Formula & Functional & Remark & Work of separation [J/m²] \\
\hline
IrGe$_4$(0001) deposited on Ge$_2$Sb$_2$Te$_5$(0001) & r2SCAN+rVV10 & this method failed a lab check: work of separation & 0.938 \\